First-principles data

PET-OMat-S (machine-learned potential) predicts that Y2Ru2O7 (Fd-3m) (-0.5% uniaxial strain along [001]) has a volume of 12.1 Å³/atom.
MACE-MPA-0 (machine-learned potential) predicts that Ca3ZnO (Pm-3m) (remark: without LO-TO splitting) has a top optical phonon of 244 cm-1.
PET-OMat-S (machine-learned potential) gives CaSrZn2Sn2 (P-3m1) an elastic constant C44 of 28.82 GPa, a Poisson's ratio (Hill average) of 0.199, a longitudinal speed of sound in a polycrystal of 3.901 km/s, a transverse speed of sound in a polycrystal of 2.392 km/s and an elastic Debye temperature of 263.0 K.
PBEsol predicts that TaAlSi (P21/m) (-0.75% isotropic strain within the (010) plane) has a density of states within about 0.4 eV of the Fermi level of 0.369 states/eV per atom, an energy relative to the unstrained cell of 1.166 meV/atom and a mean in-plane stress, positive in tension of -1.458 GPa.
LDA gives Pt5PbGe (P4/mmm) a bulk modulus of 222 GPa.
r2SCAN predicts that C3H5N9 (P-1) (+2% isotropic strain within the (001) plane) has a hole mass (harmonic mean over directions) of 5.694 m_e.
LDA gives Ba3Zn4Ge2 (C2/m) a density of states within about 0.2 eV of the Fermi level of 0.585 states/eV per atom.
PBEsol predicts that Pb4CaTe5 (R-3m) has an energy of formation of -0.62 eV/atom.